Ga2PAs in Pca21, (100) slab, 10.2 Å thick by DFT-PBEsol => ionization energy 4.9 eV
HfTiNbN3 in P3m1, (11-20) slab, 9.3 Å thick by DFT-r2SCAN => density of states within about 0.2 eV of the Fermi level 0.446 states/eV per atom
LiO in P-6m2, neutral vacant Li site (Va_Li) (site 2 of 2), 48-site supercell, μ_O at the O-rich limit by DFT-r2SCAN => formation energy 0.7 eV
CaIn2O4 in Cmcm, P dopant on an O site (P_O) (next to 2 Ca and 3 In), sublattice concentration 1/16 by DD-PBE0 (remark: doubtful) => calculated widest gap near the Fermi level 1.547 eV; vs expt.: undoped CaIn2O4 (Pnma): band gap = 3.2 eV (powder, approximate, RuO2-loaded photocatalyst)
TiNb in P4/nmm, (001) slab, 19.3 Å thick by DFT-r2SCAN => work function 3.3 eV
CsCl-type FeAl by PBEsol+DMFT => largest lasting moment of a d shell in the paramagnet 0.566 μB, largest instantaneous moment of a d shell 1.727 μB
V5Se4 in I4/m, Au substituting for V (12-fold site), 1 in 15 by DFT-HSE06 => density of states within about 0.4 eV of the Fermi level 0.470 states/eV per atom
BaUO4 in Pbcm, neutral vacant O site (Va_O) (site 2 of 3), 24-atom simulation cell, with respect to the elemental phases by SevenNet-l3i5+D3(BJ) (machine-learned potential) => formation energy 4.9 eV
MgBi2Te4, Pb dopant on a Bi site (Pb_Bi) in a sheet, sublattice concentration 1/8 by DFT-r2SCAN => substitution energy 0.2 eV
Sb6STe8 in Cm, freestanding sheet, 1-layer by PET-OMAD-S+D3(BJ) (machine-learned potential) => cleavage energy 0.8 J/m²
FeSeO3F in P21/c, S dopant on an O site (S_O) (site 1 of 3), sublattice concentration 1/24 by r2SCAN+rVV10 (remark: not the ground state) => net spin moment of the cell 40 μB, largest spin moment on one atom 4.067 μB
Zr3Fe2Rh in P4/mmm, (110) slab, 9.0 Å thick by DFT-PBEsol => surface energy 2.0 J/m²